DFT results

With DFT-r2SCAN, we obtain for V6FeRu (space group #65) a hyperbolic bandwidth of 0.00 eV and an average interband ε₂ between 800 and 2500 nm of 59.
With DFT-r2SCAN, we obtain for ScNi6B4 (space group #121) a hyperbolic bandwidth of 0.00 eV and an average interband ε₂ between 800 and 2500 nm of 52.
Calculations on LaAu3Sn (space group #63) with DFT-r2SCAN yield a hyperbolic bandwidth of 0.00 eV and an average interband ε₂ between 800 and 2500 nm of 42.
Calculations on ordered BaPt3In0.5Ga0.5 (space group #166) with DFT-r2SCAN yield a hyperbolic bandwidth of 0.00 eV and an average interband ε₂ between 800 and 2500 nm of 33.
Calculations on BaSr2 (space group #166) with DFT-r2SCAN yield a hyperbolic bandwidth of 0.00 eV and an average interband ε₂ between 800 and 2500 nm of 22.
Calculations on Ca5Ag2In (space group #140) with DFT-r2SCAN yield a hyperbolic bandwidth of 0.00 eV and an average interband ε₂ between 800 and 2500 nm of 37.
With DFT-r2SCAN, we obtain for NbMo2 (space group #69) a hyperbolic bandwidth of 0.00 eV and an average interband ε₂ between 800 and 2500 nm of 37.
With DFT-r2SCAN, we obtain for Sr2Au3Ge (space group #25) a hyperbolic bandwidth of 0.33 eV and an average interband ε₂ between 800 and 2500 nm of 20.
Calculations on MgPtZn2 (space group #62) with DFT-r2SCAN yield a hyperbolic bandwidth of 0.00 eV and an average interband ε₂ between 800 and 2500 nm of 36.
With DFT-r2SCAN, we obtain for Mg14ZrAl (space group #38) a hyperbolic bandwidth of 0.00 eV and an average interband ε₂ between 800 and 2500 nm of 72.
Calculations on Sr4La2Bi3O2 (space group #139) with r2SCAN+rVV10 yield a hyperbolic bandwidth of 0.46 eV and an average interband ε₂ between 800 and 2500 nm of 1.5.
Calculations on TaRu3 (space group #166) with DFT-r2SCAN yield a hyperbolic bandwidth of 0.00 eV and an average interband ε₂ between 800 and 2500 nm of 77.
With DFT-r2SCAN, we obtain for ScMg2Hf (space group #99) a hyperbolic bandwidth of 0.01 eV and an average interband ε₂ between 800 and 2500 nm of 42.
With DFT-r2SCAN, we obtain for BaRhSn4 (space group #63) a hyperbolic bandwidth of 0.00 eV and an average interband ε₂ between 800 and 2500 nm of 47.
With DFT-r2SCAN, we obtain for NiRh4Zn2Ge (space group #123) a hyperbolic bandwidth of 0.00 eV and an average interband ε₂ between 800 and 2500 nm of 34.
Calculations on ordered Sr0.5Ca0.5PdGa (space group #164) with DFT-r2SCAN yield a hyperbolic bandwidth of 0.04 eV and an average interband ε₂ between 800 and 2500 nm of 23.
Calculations on SrCa2Ni (space group #63) with r2SCAN+rVV10 yield a hyperbolic bandwidth of 0.00 eV and an average interband ε₂ between 800 and 2500 nm of 34.
Calculations on Mg7Au2Ga (space group #156) with DFT-r2SCAN yield a hyperbolic bandwidth of 0.00 eV and an average interband ε₂ between 800 and 2500 nm of 38.
Calculations on YPt2GeSi (space group P4/nmm) with DFT-r2SCAN yield a hyperbolic bandwidth of 0.00 eV and an average interband ε₂ between 800 and 2500 nm of 23.
With DFT-r2SCAN, we obtain for Sc6Ir2In (space group #71) a hyperbolic bandwidth of 0.00 eV and an average interband ε₂ between 800 and 2500 nm of 38.
Calculations on Fe7Co (space group #47) with DFT-r2SCAN yield a hyperbolic bandwidth of 0.00 eV and an average interband ε₂ between 800 and 2500 nm of 20.
Calculations on CuBi (space group Pmma) with r2SCAN+rVV10 yield a hyperbolic bandwidth of 0.00 eV and an average interband ε₂ between 800 and 2500 nm of 31.
Calculations on La2Au4ZnAl3 (space group P-4m2) with DFT-r2SCAN yield a hyperbolic bandwidth of 0.00 eV and an average interband ε₂ between 800 and 2500 nm of 36.
Calculations on TaNb4Au (space group P2/m) with DFT-r2SCAN yield a hyperbolic bandwidth of 0.00 eV and an average interband ε₂ between 800 and 2500 nm of 62.